Calculated properties

Compound & Symmetry & Case & Functional & Remark & Result \\
\hline
Cu & Fm-3m & ordered alloy with S on 1 of 16 Cu sites, neutral Cu15S cell of symmetry Im-3m, in tension along [110], other stresses relaxed & r²SCAN & - & strain energy (at 1% tensile strain) 0.4 meV/atom; strain energy (at 2.5% tensile strain) 2.4 meV/atom; strain energy (at 5% tensile strain) 8.1 meV/atom; strain energy (at 6.2% tensile strain) 11.5 meV/atom; strain energy (at 7.5% tensile strain) 15.2 meV/atom; strain energy (at 8.8% tensile strain) 18.8 meV/atom \\
vanadium nitride & Fm-3m & (001)[110] shear loading, all other σ_ij = 0 & r²SCAN & in r2SCAN the structure is unstable, or nearly so, even before it's strained; run without spin, though a magnetic state lies lower at the highest stress & strain energy (at 40.2% shear strain) 448.5 meV/atom; strain energy (at 42% shear strain) 483.4 meV/atom \\
calcium oxide & Fm-3m & (111)[11-2] shear loading, all other σ_ij = 0 & r²SCAN & - & strain energy (at 1.4% shear strain) 0.7 meV/atom; strain energy (at 3.5% shear strain) 4.4 meV/atom; strain energy (at 7% shear strain) 17.9 meV/atom; strain energy (at 10.5% shear strain) 40.3 meV/atom; strain energy (at 14% shear strain) 71.1 meV/atom; strain energy (at 17.5% shear strain) 109.7 meV/atom \\
tantalum & Im-3m & (123)[-1-11] shear loading, all other σ_ij = 0 & r²SCAN & - & strain energy (at 1.4% shear strain) 0.6 meV/atom; strain energy (at 3.5% shear strain) 3.8 meV/atom; strain energy (at 7% shear strain) 15.5 meV/atom; strain energy (at 10.5% shear strain) 33.8 meV/atom; strain energy (at 14% shear strain) 55.8 meV/atom \\
magnesium aluminate & Fd-3m & spinel lattice, [-1-12] shear in the (111) plane, with all other stresses relaxed & r²SCAN & past the first instability in r2SCAN & strain energy (at 24.5% shear strain) 151.6 meV/atom; strain energy (at 28% shear strain) 193.0 meV/atom; strain energy (at 31.5% shear strain) 235.0 meV/atom; strain energy (at 35% shear strain) 275.8 meV/atom \\
indium arsenide & F-43m & (111)[1-10] shear loading, all other σ_ij = 0 & r²SCAN & - & strain energy (at 21% shear strain) 80.7 meV/atom; strain energy (at 24.5% shear strain) 106.4 meV/atom; strain energy (at 28% shear strain) 134.1 meV/atom; strain energy (at 31.5% shear strain) 162.8 meV/atom; strain energy (at 35% shear strain) 191.6 meV/atom; strain energy (at 38.5% shear strain) 219.0 meV/atom \\
scandium nitride & Fm-3m & (001)[110] shear loading, all other σ_ij = 0 & r²SCAN & - & strain energy (at 1.4% shear strain) 1.2 meV/atom; strain energy (at 3.5% shear strain) 7.8 meV/atom; strain energy (at 7% shear strain) 31.0 meV/atom; strain energy (at 10.5% shear strain) 68.9 meV/atom; strain energy (at 14% shear strain) 120.4 meV/atom; strain energy (at 17.5% shear strain) 183.1 meV/atom \\
silicon carbide & F-43m & strained along the (110) plane normal, no lateral cell relaxation & r²SCAN & - & strain energy (at 18% tensile strain) 387.4 meV/atom; strain energy (at 21% tensile strain) 493.8 meV/atom; strain energy (at 24% tensile strain) 603.6 meV/atom; strain energy (at 27% tensile strain) 714.6 meV/atom; strain energy (at 30% tensile strain) 824.9 meV/atom; strain energy (at 33% tensile strain) 932.8 meV/atom \\
gallium nitride & F-43m & (111)[1-10] shear loading, all other σ_ij = 0 & r²SCAN & - & strain energy (at 1.4% shear strain) 0.6 meV/atom; strain energy (at 3.5% shear strain) 3.6 meV/atom; strain energy (at 7% shear strain) 14.1 meV/atom; strain energy (at 10.5% shear strain) 31.2 meV/atom; strain energy (at 14% shear strain) 54.4 meV/atom; strain energy (at 17.5% shear strain) 83.1 meV/atom \\
tungsten disulfide & P63/mmc & polytype 2H, tensile axis [2-1-10], other σ_ij = 0 & r2SCAN+rVV10 & the structure may change to another form before the highest stress & strain energy (at 17.2% tensile strain) 246.5 meV/atom; strain energy (at 17.5% tensile strain) 253.1 meV/atom; strain energy (at 17.8% tensile strain) 259.6 meV/atom; strain energy (at 18.1% tensile strain) 266.1 meV/atom; strain energy (at 18.8% tensile strain) 279.6 meV/atom; strain energy (at 19.4% tensile strain) 292.9 meV/atom \\
titanium aluminide & P4/mmm & L1₀, uniaxial compressive stress along [110], all other stress components zero & r²SCAN & - & strain energy (at 12% compressive strain) 168.4 meV/atom \\
molybdenum & Im-3m & ordered Ge-for-Mo substitution (1 per 16 Mo sites), neutral Mo15Ge supercell, space group Pm-3m, uniaxial tension along [100], transverse stresses relaxed & r²SCAN & - & strain energy (at 15% tensile strain) 242.0 meV/atom; strain energy (at 17.5% tensile strain) 293.8 meV/atom \\
osmium & P63/mmc & (0001)[2-1-10] shear loading, all other σ_ij = 0 & r²SCAN & - & strain energy (at 1.4% shear strain) 2.4 meV/atom; strain energy (at 3.5% shear strain) 14.7 meV/atom; strain energy (at 7% shear strain) 57.2 meV/atom \\
IrAl3 & P63/mmc & structure type Na3As, tensile axis ∥ [2-1-10], other σ_ij = 0 & r²SCAN & past the first instability in r2SCAN & strain energy (at 5% tensile strain) 17.2 meV/atom; strain energy (at 7.5% tensile strain) 40.5 meV/atom; strain energy (at 10% tensile strain) 72.9 meV/atom; strain energy (at 12.5% tensile strain) 112.5 meV/atom; strain energy (at 15% tensile strain) 157.7 meV/atom; strain energy (at 17.5% tensile strain) 206.6 meV/atom \\